Computed values

YMoC$_{2}$ in #62 was studied in PBEsol, where its density equals 6.84 g/cm³, its energy above competing phases equals 37 meV/atom and its states at Fermi level equals 0.38 per eV per atom.

The (110) facet of chalcopyrite MgSnAs$_{2}$ in #122 was studied in band alignment in G0W0 (on r2SCAN's bands) (remark: about 0.3 eV less on a face of like energy), where its ionisation energy by G0W0 at the most stable face equals 5.97 eV and its electron affinity by G0W0 at the most stable face equals 4.48 eV.

Interstitial Al in Sr2Ga2O5 in Pbca was studied in the study of a defect (r2SCAN, against HSE06's band edges), where its defect's formation energy in mid-gap, under the growth that favours it equals 1.00 eV and its interstitial's formation energy in mid-gap, from its element equals -2.04 eV.

LaRhSn in P-62m was studied in r2SCAN, where its magnetic moment equals 0.00 μB/atom.

MgHfSb in I4/mmm was studied in r2SCAN, where its formation energy equals -0.48 eV/atom.

The (100) surface of rock-salt HfN in Fm-3m (slab: large) was studied in RPBE, where its adsorption energy of Cl by RPBE equals -2.32 eV.

Ta4MoS10 in Cmcm was studied in r2SCAN+rVV10 (remark: the magnetic order is undecided), where its largest atomic moment equals 0.33 μB, its magnetisation equals 0.00 T, its size of the spin polarisation at Fermi level equals 0.00 % and its lead of parallel spins over the best other order equals -1 meV per magnetic atom.

Within r2SCAN, the (111) facet of Mo$_{2}$Ni$_{6}$P$_{3}$ in #59 (treated as non-magnetic) is found to have a surface energy of 2.03 J/m2.

Within r2SCAN, BaSb$_{2}$B$_{2}$O$_{7}$ in #155 is found to have a magnetic moment of 0.00 μB/atom.

ordered TiGe$_{0.125}$Si$_{0.875}$ in #2 was studied in r2SCAN, where its formation energy equals -0.77 eV/atom.

Sr$_{12}$Lu$_{23}$SbO$_{48}$ in #8 was studied in r2SCAN, where its volume equals 14.2 Å³/atom.

Within r2SCAN, MnFeAl in P63/mmc is found to have a density of 5.71 g/cm³, an energy above competing phases of 68 meV/atom, a cohesive energy of 3.99 eV/atom and a states at Fermi level of 0.27 per eV per atom.